Simulation summary

PdIrBaO₆ [P312], neutral Baᵢ defect, relative to the pure elements, supercell of 27 atoms; r2SCAN+rVV10; formation energy -4.09 eV
Ga₃Co₂Sc [Cmcm]; WC; formation energy -0.46 eV/atom
Ga₅RuU [P4/mmm], neutral Ru_Ga defect (11-fold site), relative to the pure elements, supercell of 28 atoms; r2SCAN (remark: doubtful: it includes the strain energy of another functional's geometry); formation energy 1.75 eV
thiospinel MnSc₂S₄, neutral Mn_Sc defect, 28-atom supercell; MS0 (remark: not the ground state); net spin moment of the cell 24 μB; largest spin moment on one atom 4.414 μB
PbSnSb₂O₄Cl₂ [Amm2]; PBEsol; mean distance from Sn to its 4 nearest neighbours 2.368 Å
chalcopyrite SnCdSb₂; PBEsol+D3 (remark: doubtful: it includes the strain energy of another functional's geometry); formation energy 0.02 eV/atom
SnCoCuSe₄ [Imma]; PBEsol; formation energy -0.30 eV/atom
AgPd₃La₂Ge₄ [P4̄m2], neutral V_Pd defect (4-fold site), 30-atom supercell; PBEsol; density of states within about 0.4 eV of the Fermi level 0.485 states/eV per atom
Sb₄Te₃(112̄0) surface [R3̄m], t_film = 8.6 Å; BEEF-vdW; ionization potential 4.71 eV
VHf₃O₈ [C2/m], neutral Hᵢ defect, 36-atom supercell; PBE0 (remark: doubtful); computed widest gap near the Fermi level 2.468 eV
AlGa₄Fe [I4/mcm], Ge_Al defect, 1 out of 4; PET-OMat-S (machine-learned potential); substitution energy 0.39 eV
Sn₄CuCo(112̄0) surface [R3̄m], t_film = 8.8 Å; HSE06; work function 4.32 eV
Magnéli phase Ti6O11 [P-1], Cl substituting for O (site 3 of 11), 1 in 22; AM05; density of states within about 0.4 eV of the Fermi level 0.525 states/eV per atom; spin polarisation near the Fermi level 24.02 %; net spin moment of the cell 2.971 μB; largest spin moment on one atom 0.504 μB
Co₃Ta₂ [Fdd2]; PBEsol; formation energy -0.24 eV/atom
In₂CuAuTe₄ [I4̄]; vdW-DF3-opt2; computed gap between filled and empty levels 0.000 eV
Cs4RhO4 [C2/m], P substituting for O, 1 in 16; PBEsol; net spin moment of the cell 9 μB; largest spin moment on one atom 1.344 μB
Ge2As2Te5 [P-3m1], V substituting for Ge, 1 in 8; rVV10; computed widest gap near the Fermi level 0.244 eV; computed gap between filled and empty levels 0.000 eV
LaPd4Sn6 [I-42m], (001) surface, 5.0 Å film; PBEsol; work function 4.31 eV
Ir3Rh5 [P4/mmm], (110) surface, 3.8 Å film; r2SCAN; mean distance to the nearest neighbour 2.531 Å; distance between the film's outermost nuclei 1.863 Å; shortest distance between two atoms 2.477 Å
Ru₂WTa₃(001) surface [Imma], t_film = 13.4 Å; r2SCAN; work function 4.79 eV
BiRh₃Mg₃ [R3̄m], neutral Bi_Mg defect, relative to the pure elements, supercell of 28 atoms; PET-MAD-S 1.6 (machine-learned potential); formation energy 1.29 eV
SnSr₂O₄ [P4₂/ncm], Cr_Sn defect, 1 out of 4; r2SCAN; net spin moment of the cell 2 μB; largest spin moment on one atom 1.768 μB
YTaGe [I4/mmm], neutral Ge-on-Ta antisite, 30-atom cell; r2SCAN+SOC; density of states within about 0.4 eV of the Fermi level 0.740 states/eV per atom
Sc4PdIn3 [P4/mmm], (110) surface, 9.3 Å film; r2SCAN+D3(BJ); density of states within about 0.2 eV of the Fermi level 0.726 states/eV per atom
WMo2VTe8 [P3m1], neutral Te vacancy (site 6 of 8), 36-atom cell, from the pure elements; r2SCAN+rVV10; formation energy 0.42 eV
Sc₄C₃ [I4̄3d], Mn_Sc defect, 1 out of 16; HSE06; computed widest gap near the Fermi level 0.644 eV; computed gap between filled and empty levels 0.000 eV; net spin moment of the cell 4 μB; largest spin moment on one atom 3.678 μB
La₂SrBaF₁₀ [I4/mmm]; HSE06; density 5.436 g/cm³; mean distance to the nearest neighbour 2.520 Å; lattice constant a 5.748 Å; lattice constant c 12.81 Å; mean distance from Ba to its 12 nearest neighbours 2.835 Å; mean distance from Sr to its 12 nearest neighbours 2.789 Å
ReI₃ [P2₁/m]; r2SCAN (remark: doubtful: it includes the strain energy of another functional's geometry); formation energy -0.28 eV/atom [lab value: ReI3 (phase not stated): formation enthalpy = -10 kJ/mol (single crystal, 298 K)]
SrPd4In6 [I-42m], (001) surface, 10.0 Å film; PBEsol; density of states within about 0.2 eV of the Fermi level 0.596 states/eV per atom
CsZnBr3 [C2/m], (001) surface, 17.4 Å film; HSE06; mean distance to the nearest neighbour 2.665 Å; distance between the film's outermost nuclei 14.61 Å; shortest distance between two atoms 2.361 Å
CdAuKS₂(010) surface [P2/c], t_film = 16.0 Å; PET-OMat-S (machine-learned potential); surface energy 0.38 J/m2
YFePdSi2 [I-4m2], (100) surface, 9.9 Å film; r2SCAN (remark: doubtful); computed band gap 0.00 eV